{"formula": "ordered Sn0.5Ge0.5Te0.5S0.5", "sg": "R3m", "xc": "r2SCAN+rVV10", "volume [Å³ per atom]": 26.3}
{"formula": "Nb3Sc6C8", "sg": "P-1", "xc": "r²SCAN", "volume [Å³ per atom]": 12.9}
{"formula": "Na3Ga3SiSe8", "sg": "P4/nbm", "xc": "r2SCAN+rVV10", "volume [Å³ per atom]": 24.2}
{"formula": "VLi2B4", "sg": "R-3m", "xc": "r²SCAN", "volume [Å³ per atom]": 10.1}